Simulation summary

Within r2SCAN+rVV10, Rb₄Cu₃Cl₁₀ (#139) (remark: metallic, and in good metals electrons carry most of the heat) is found to have a bulk over shear modulus of 2.63, a longitudinal sound speed of 3.86 km/s, a transverse sound speed of 1.94 km/s, a mean sound speed of 2.17 km/s, a Debye temperature of 224 K and a minimum lattice thermal conductivity of 0.52 W/(m K).